Calculated properties

- ordered W₀.₅Mo₀.₅S₂ in Pmmn, No. 59, 2D form, number of layers: 1: PBE+D3(BJ) energy of cleavage 0.54 J m⁻²
- Al3B5N8 in Cm, neutral B vacancy (site 4 of 5), 32-atom cell, from the pure elements: DFT (LDA) (remark: doubtful: it includes the strain energy of another functional's geometry) formation energy E_f 7.40 eV
- Ga₃InAl₂Sb₆(010) surface in Cm, No. 8, 19.7 Å slab: LAK (remark: doubtful: it includes the strain energy of another functional's geometry) E_surf 0.60 J m⁻²
- HfGeSn2O8 in Immm: PW91 mh* (harmonic average over directions) 1.708 m_0, maximum phonon frequency at Γ (simulation cell) 776.0 1/cm